tetragonal In3AlSb4 in #115
functional: HSE
calculated minimum direct band gap: 0.749 eV